{"formula": "β-Si3N4(0001) with 6.0 NH2 and 6.0 NH per nm²", "case": "band of the Si-N stretch of NH2 bonded to Si (mixed with the motion of the slab's own bonds; 4 modes per cell) at the reacting site before the step Ru(chd)(CO)3 → Ru(chd)(CO)2* + CO (chd = 1,3-cyclohexadiene), 1.5 nm² cell", "xc": "DFT-PBEsol", "remark": "not checked against measurements; rough, from few k-points", "infrared intensity per cell, sum of the two in-plane polarizations [km/mol]": 400}